compound  symmetry  method  magnetic moment per atom [μB per atom]
orthorhombic HfS2  Ibam  r2SCAN+rVV10  0.00
LuBi3O6  P1  r2SCAN+U  0.00
tetragonal IrMg2B2  P4/mbm  DFT (r2SCAN)  0.00
Ba3MgAu5  Pnma  DFT (r2SCAN)  0.00